Task: estimate the r²SCAN+rVV10 shifted to the HSE06 gap result for DyNd₂Se₆Tl₃ (#12) (remark: 4f levels left out).
Answer: calculated onset above band gap 0.99 eV, onset of direct absorption at 10 per μm 3.39 eV, direct absorption at 589 nm 0.00 per μm and efficiency of an ideal solar cell 0.5 μm thick by direct absorption 5.7 %